| Crystal | Symmetry | System | Functional | Remark | Result |
|---|---|---|---|---|---|
| monoclinic Cu2GeS3 | #9 | +0.75% biaxial strain parallel to (001) | PBEsol | - | strain energy E_s 1.068 meV per atom; average in-plane normal stress (+ tensile, − compressive) 1.261 GPa |
| B1 KF | - | +1.6% biaxial strain parallel to (111) | r2SCAN | - | strain energy E_s 1.095 meV per atom; average in-plane normal stress (+ tensile, − compressive) 0.774 GPa |
| rhombohedral NaLi2BiI6 | #146 | -1.5% biaxial strain parallel to (0001) | PBEsol | - | strain energy E_s 1.484 meV per atom; average in-plane normal stress (+ tensile, − compressive) -0.471 GPa |
| wurtzite-derived Mg2PN3 | - | -1% biaxial strain parallel to (100) | TM | - | strain energy E_s 2.009 meV per atom; average in-plane normal stress (+ tensile, − compressive) -2.780 GPa |
| triclinic W8NbMo | #2 | under biaxial strain of -4.5% in the (001) plane, other dimensions fixed | PBEsol | - | strain energy E_s 159.8 meV per atom; average in-plane normal stress (+ tensile, − compressive) -40.28 GPa |
| orthorhombic tridymite (SiO2) | #20 | +0.8% strain applied along the [100] axis | PBEsol | - | strain energy E_s 0.165 meV per atom; uniaxial stress σ (positive in tension) 0.450 GPa |
| triclinic AgBi3S6 | #2 | -1.6% strain applied along the [010] axis | r2SCAN | - | strain energy E_s 1.316 meV per atom; uniaxial stress σ (positive in tension) -1.075 GPa |
| rhombohedral La6IrO12 | #148 | uniaxially strained by +2.4% along [0001], zero transverse strain | MACE-MPA-0+D3(BJ) (machine-learned potential) | - | strain energy E_s 4.939 meV per atom; uniaxial stress σ (positive in tension) 3.959 GPa |
| triclinic AgCuCdSnSeS3 | #1 | -3% biaxial strain parallel to (010) | r²SCAN+D3(BJ)-ATM | - | strain energy E_s 9.367 meV per atom; average in-plane normal stress (+ tensile, − compressive) -2.127 GPa |
| orthorhombic HfSn2 | #63 | -2.25% biaxial strain parallel to (001) | MACE-MPA-0 (machine-learned potential) | - | strain energy E_s 8.746 meV per atom; average in-plane normal stress (+ tensile, − compressive) -2.743 GPa |
| triclinic ZnGa2STe2Se | #1 | under biaxial strain of +1.6% in the (100) plane, other dimensions fixed | rev-vdW-DF2 | - | strain energy E_s 3.700 meV per atom; average in-plane normal stress (+ tensile, − compressive) 1.367 GPa |
| tetragonal Li5PS | #123 | -0.8% strain applied along the [001] axis | r2SCAN | - | strain energy E_s 0.178 meV per atom; uniaxial stress σ (positive in tension) -0.503 GPa |
| hexagonal Hf2GeN | #194 | +1.2% biaxial strain parallel to (0001) | rev-vdW-DF2 | doubtful | strain energy E_s 2.609 meV per atom |
| tetragonal B4P2AsSb | #115 | -1.5% strain applied along the [001] axis | GFN1-xTB (tight binding) | - | strain energy E_s 2.085 meV per atom; uniaxial stress σ (positive in tension) -3.324 GPa |
| cubic La6LuScO2 | #225 | -0.5% biaxial strain parallel to (001) | MACE-MPA-0 (machine-learned potential) | - | strain energy E_s 0.343 meV per atom; average in-plane normal stress (+ tensile, − compressive) -0.402 GPa |
| B2NAs | P-4m2 | -0.8% uniaxial strain along [001] | GFN1-xTB (tight binding) | - | strain energy E_s 0.648 meV per atom; uniaxial stress σ (positive in tension) -2.710 GPa |